When the reaction of adsorbed MoI with adsorbed H to give adsorbed Mo and adsorbed HI on the (321) surface of molybdenum is calculated with RPBE//rev-vdW-DF2 (remark: no saddle, and the path may rise further; the top lies below the separated reactants or products), the barrier along the proposed path, relative to the separately adsorbed reactants is 2.09 eV.